Simulation summary

r2SCAN+U (on a learned potential's structures, which DFT didn't relax again where its forces were small, with any size correction from that potential's own relaxations) predicts that Ba2CoTeO6 (No. 12) has a migration barrier for interstitial Cu along the easiest path of 0.82 eV.

r2SCAN (on a learned potential's structures, which DFT didn't relax again where its forces were small, with any size correction from that potential's own relaxations) gives ZrSnO4 (zirconium tin oxide) (No. 13) (ion: Cu, by: interstitial, directions: 1) a migration barrier for interstitial Cu along the easiest path of 0.326 eV.